At the PBEsol ΔSCF on r2SCAN+rVV10 geometries level, a C atom (in a molecule with no bond to the surface; bonded to 2 C and F; one of 2 alike) of intact adsorbed hexafluorobutadiene on a-SiO$_{2}$ functionalized with OH at 4.1 groups/nm² (at a coverage of 0.69/nm²) (remark: not checked against measurements; one small patch, and a learned potential made the glass; the surface is metastable, as it has a lower form) shows a core-level C 1s binding-energy shift (relative to C bonded to 2 C and F in gaseous C4F6) of -0.81 eV. According to HSE06 ΔSCF on r2SCAN+rVV10 geometries, a C atom (in C12H33HfN4; bonded to 2 H, N and C; C-N 1.46 Å, C-C 1.53 Å; one of 3 alike) of reacted Hf(NEtMe)4 (turned into C12H33HfN4 (with H from the slab, on O)) on amorphous Al2O3 with 7.2 OH per nm² (coverage 0.45 per nm²) (remark: not checked against measurements; one small patch, and a learned potential made the glass; the surface is metastable, as it has a lower form; other products may be lower) has a C 1s CLS relative to C bonded to 2 H, one N and one C in an isolated Hf(NEtMe)4 molecule of -0.05 eV. At the r2SCAN ΔSCF on r2SCAN+rVV10 geometries level, a C atom (bonded to 4 C) of intact adsorbed tBuCOOH on amorphous HfO2 with 6.7 OH per nm² (coverage 0.84 per nm²) (remark: not checked against measurements; one small patch, and a learned potential made the glass; at best metastable, as a reacted form is lower) shows a core-level C 1s binding-energy shift (relative to C bonded to 4 C in gaseous tBuCOOH) of -0.76 eV, an initial-state part of the C 1s shift (relative to C bonded to 4 C in gaseous tBuCOOH) of 0.28 eV and a final-state (screening) part of the C 1s shift (relative to C bonded to 4 C in gaseous tBuCOOH) of -1.04 eV. According to RPBE ΔSCF on r2SCAN+rVV10 geometries, a C atom (bonded to 3 F and C; one of 2 alike) of intact adsorbed hexafluoroacetylacetone (enol) on bare NiSi(010), in the setting Pnma, whose b is the shortest axis (coverage 0.89 per nm²) (remark: not checked against measurements; the thin slab distorts; the surface is metastable, as it has a lower form) has a core-level C 1s binding-energy shift (relative to C bonded to 3 F and C in gaseous Hhfac, 1.32, 1.34, 1.35 and 1.54 Å from its heavy neighbours, after adding the adsorbate-free surface's work function) of -2.20 eV.